DFT results

| Crystal | Space group | System | Functional | Remark | Result | lab value |
|---|---|---|---|---|---|---|
| ZnHgCd₃S₅ | R3m, no. 160 | (11-20)-oriented surface, 4.1 Å film | HSE | - | computed energy gap 2.90 eV | - |
| AgPd₃La₂Ge₄ | P-4m2, no. 115 | neutral Ge antisite on the Pd site (5-fold site), 30-atom cell | r²SCAN | - | mean radial displacement of the defect's first coordination shell (positive outward) 0.070 Å; largest displacement of a host atom 0.163 Å | - |
| Y2IrAuC | P4/mmm | - | optB86b-vdW | doubtful: it includes the strain energy of another functional's geometry | heat of formation -0.75 eV per atom | - |
| Nb₂Ti₃C₄ | C2/m, no. 12 | (001)-oriented surface, 19.6 Å film | HISS | - | computed energy gap 0.00 eV | - |
| Sr12Ag3Pt | R-3 | - | SG4 | doubtful: it includes the strain energy of another functional's geometry | ΔH_mix relative to Sr₃Pt (R-3c) and Sr₃Ag (R-3c) -5.256 meV atom⁻¹ | - |
| Nb₂Ti₂CN₃ | P4mm, no. 99 | (110)-oriented surface, 6.5 Å film | HSE | doubtful: it includes the strain energy of another functional's geometry | E_surf 1.35 J/m^2 | - |
| IrRuBaAs₂ | I-4m2, no. 119 | (100)-oriented surface, 6.1 Å film | r²SCAN+SOC | - | work function Φ 3.85 eV | - |
| Co4Pt3Ni | Immm | (010) surface, 7.5 Å film | r²SCAN | - | density of states N(E) averaged over approximately EF ± 0.2 eV 0.898 states/eV per atom; spin polarisation in the vicinity of the Fermi level -69.51 %; maximum spin magnetic moment on a single atom 2.196 μ_B | - |
| IrKCs₂F₆ | Fm-3m, no. 225 | (110)-oriented surface, 9.6 Å film | HSE | - | electron affinity χ 1.60 eV | - |
| PtCoLa₂Ge₄ | Amm2, no. 38 | - | PBEsol+DMFT | - | highest long-lived on-site d-electron moment in the paramagnetic (PM) phase 0.146 μ_B; instantaneous d-shell moment (maximum over sites) 1.389 μ_B; mass enhancement factor 1.114 | - |
| hawleyite (CdS) | - | I at the S position, 1 in 16 | HSE | - | computed widest band gap in the vicinity of the Fermi level 1.959 eV; computed energy gap between occupied and unoccupied states 0.000 eV | undoped CdS (sphalerite, F-43m): band gap = 2.42 eV (298 K) |
| PdCu₇Sr₈ | Amm2, no. 38 | close pair | AM05 | doubtful: it includes the strain energy of another functional's geometry | defect pairing energy (negative when pairing is favourable) 0.178 eV | - |
| ZrMnCuS₄ | Imma, no. 74 | neutral Mn antisite on the Zr site, 28-atom cell, from the pure elements | r²SCAN | - | defect formation energy 2.99 eV | - |
| Rh₂RuTa | P4/mmm, no. 123 | Ir at the Ru position, 1 in 8 | HSEsol | - | density of states N(E) averaged over approximately EF ± 0.4 eV 0.469 states/eV per atom | - |
| Sc2NbSi2 | P4/mbm | Hf substituting for Nb, 1 in 6 | r²SCAN | - | density of states N(E) averaged over approximately EF ± 0.4 eV 0.772 states/eV per atom | - |
| WTaTi | P3m1, no. 156 | (11-20)-oriented surface, 4.5 Å film | HSE | - | work function Φ 4.64 eV | - |